DFT results

HSE06 on r2SCAN geometries predicts that an O atom (bonded to 4 In; 3.76 Å from the defect) at an O vacancy holding two H (charge +2; as one H on metal and a hydroxyl; the missing O was bonded to 4 In; nearest metals In at 2.0 Å, In at 2.1 Å, In at 2.7 Å, In at 2.8 Å and In at 3.8 Å) in In₂O₃ with an amorphous structure (remark: such values missed their lab check; a learned potential made the glass) has a ¹⁷O quadrupolar coupling constant C_Q of -3.12 MHz.

r2SCAN gives an O atom (bonded to 1 Ga and 3 Zn; 3.45 Å from the defect) at interstitial H (charge -1; as a hydroxyl; nearest metals Zn at 2.5 Å, Zn at 2.7 Å, Zn at 2.8 Å, Ga at 2.9 Å and Ga at 3.0 Å) in amorphous gallium-zinc oxide (1:2 Ga:Zn) (remark: such values missed their lab check; a learned potential made the glass; it may ionize in a larger cell; metals trap two of the electrons, and in HSE06 such forms are almost never as stable as charge +1) a ¹⁷O quadrupolar coupling constant C_Q of -2.43 MHz and a η (EFG) of 0.88.

LAK on r2SCAN geometries predicts that an O atom (neighbours Ga at 1.84 Å (which has 4 O), Zn at 1.91 Å (4 O), Zn at 1.97 Å (5 O), In at 2.63 Å (4 O); H at 2.05 Å; 2.05 Å from the defect) at an O vacancy holding one H (charge -1; as H on metal; the missing O was bonded to 1 In, 2 Ga and 1 Zn; nearest metals Zn at 1.6 Å, In at 2.0 Å, Ga at 2.3 Å, In at 3.2 Å and Ga at 3.4 Å) in InGaZnO₄ in a low-density amorphous state at 5.24 g/cm³ (remark: such values missed their lab check; a learned potential made the glass; it may ionize in a larger cell; metals trap two of the electrons, and in HSE06 such forms are almost never as stable as charge +1; the sign means little, as η is near 1) has a ¹⁷O quadrupolar coupling constant C_Q of 2.84 MHz and a η (EFG) of 0.95.

r2SCAN with semicore states predicts that an O atom (bonded to 2 Ga and 1 Zn at 1.82 to 1.99 Å) in amorphous In-Ga-Zn oxide (In:Ga:Zn = 2:2:1) (defect-free, quenched sample 4) (remark: such values missed their lab check; a learned potential made the glass) has a ¹⁷O quadrupolar coupling constant C_Q of 5.16 MHz.

LAK on r2SCAN geometries gives an O atom (bonded to 1 In, 1 Ga and 1 Zn; 2.74 Å from the defect) at an O vacancy holding one H (charge +1; as H on metal; the missing O was bonded to 1 In, 2 Ga and 1 Zn; nearest metals Ga at 2.0 Å, Ga at 2.2 Å, Zn at 2.2 Å, In at 2.6 Å and Ga at 2.9 Å) in amorphous InGaZnO_x (In/Ga/Zn molar ratio 2/3/1) (remark: such values missed their lab check; a learned potential made the glass; includes a lasting rearrangement of the glass) a ¹⁷O quadrupolar coupling constant C_Q of 5.53 MHz.

HSE06 on r2SCAN geometries gives an O atom (bonded to 1 In and 2 Ga; 3.42 Å from the defect) at an O vacancy holding two H (charge +2; as one H on metal and a hydroxyl; the missing O was bonded to 1 In and 2 Ga; nearest metals Ga at 1.7 Å, Ga at 2.2 Å, In at 2.4 Å, In at 3.2 Å and Ga at 3.4 Å) in amorphous In-Ga oxide (In:Ga = 3:1) (remark: such values missed their lab check; a learned potential made the glass; includes a lasting rearrangement of the glass) a ¹⁷O quadrupolar coupling constant C_Q of 6.28 MHz.

r2SCAN gives an O atom (bonded to 2 In and 1 Ga; 3.65 Å from the defect) at an O vacancy (charge 0; the missing O was bonded to 2 In and 1 Ga; nearest metals In at 1.8 Å, In at 2.3 Å, Ga at 3.0 Å, Ga at 3.1 Å and Ga at 3.3 Å) in amorphous In-Ga oxide (In:Ga = 1:1) (remark: such values missed their lab check; a learned potential made the glass) a ¹⁷O quadrupolar coupling constant C_Q of 5.94 MHz and a η (EFG) of 0.45.

r2SCAN gives an O atom (bonded to 3 In; 3.27 Å from the defect) at an O vacancy holding one H (charge -1; as H on metal; the missing O was bonded to 3 In and 1 Zn; nearest metals In at 1.7 Å, In at 2.1 Å, In at 2.5 Å, In at 2.7 Å and Zn at 3.7 Å) in amorphous InGaZnO_x (In/Ga/Zn molar ratio 3/1/2) (remark: such values missed their lab check; a learned potential made the glass; it may ionize in a larger cell; metals trap two of the electrons, and in HSE06 such forms are almost never as stable as charge +1) a ¹⁷O quadrupolar coupling constant C_Q of 4.26 MHz and a η (EFG) of 0.72.

r2SCAN predicts that an O atom (bonded to 1 Ga and 3 Zn; 2.82 Å from the defect) at interstitial H (charge -1; as H on metal; nearest metals Ga at 1.6 Å, Zn at 2.4 Å, Ga at 3.0 Å, Ga at 3.2 Å and Zn at 3.3 Å) in amorphous gallium-zinc oxide (1:1 Ga:Zn) (remark: such values missed their lab check; a learned potential made the glass; usually not the lowest form at this charge) has a ¹⁷O quadrupolar coupling constant C_Q of 2.98 MHz and a η (EFG) of 0.65.

HSE06 on r2SCAN geometries gives an O atom (bonded to 3 In; to 3 In and 1 Zn without the defect; 3.37 Å from the defect) at an O vacancy holding one H (charge -1; as H on metal; the missing O was bonded to 1 In, 2 Ga and 1 Zn; nearest metals Ga at 1.3 Å, In at 1.7 Å, Zn at 2.7 Å, Ga at 3.1 Å and Zn at 3.3 Å) in amorphous In-Ga-Zn oxide (In:Ga:Zn = 2:1:3) (remark: such values missed their lab check; a learned potential made the glass; metals trap two of the electrons, and in HSE06 such forms are almost never as stable as charge +1) a ¹⁷O quadrupolar coupling constant C_Q of 3.55 MHz.

HSE06 on r2SCAN geometries predicts that an O atom (bonded to 3 Ga at 1.88 to 1.97 Å) in amorphous Ga2O3 (defect-free, quenched sample 1) (remark: such values missed their lab check; a learned potential made the glass) has a ¹⁷O quadrupolar coupling constant C_Q of 3.69 MHz.

HSE06 on r2SCAN geometries predicts that an O atom (bonded to 3 In and 1 Zn at 1.98 to 2.44 Å) in amorphous InGaZnO_x (In/Ga/Zn molar ratio 5/1/3) (non-defective cell, melt-quench realization 2) (remark: such values missed their lab check; a learned potential made the glass) has a ¹⁷O quadrupolar coupling constant C_Q of 3.85 MHz.